Computed values

Formula & Case & Method & Remark & NQCC C_Q for Ga-71 [MHz] & Electric field gradient asymmetry parameter \\
\hline
amorphous InGaZnO4 & Ga atom (neighbours O at 1.89, 1.90, 1.95, 2.02 and 2.03 Å; nearest metal Zn at 2.86 Å; 3.19 Å from the defect) at interstitial H (charge +1; as a hydroxyl; nearest metals Ga at 2.6 Å, In at 2.6 Å, Zn at 2.6 Å, Zn at 2.9 Å and Ga at 3.2 Å) & HSE06 on r2SCAN geometries & such values missed their lab check; a learned potential made the glass; includes a lasting rearrangement of the glass & -15.5 & 0.42 \\